Computed values

* ZrCp(NMe2)3 adsorbed on Si0.5Ge0.5(100), with OH on each dimer's Si and H on its Ge, on alternate sides of the row, non-dissociative adsorption, θ = 0.82 nm⁻²: r²SCAN+rVV10 (remark: one random arrangement of the alloy; at best metastable, as a reacted form is lower in r2SCAN+rVV10) shortest bond from adsorbate Zr to surface O 2.24 Å, shortest bond from adsorbate N to surface Si 1.90 Å, largest adsorption-induced change in Zr-N bond length 0.291 Å, largest adsorption-induced change in C-N bond length 0.031 Å, largest adsorption-induced change in Zr-C bond length -0.020 Å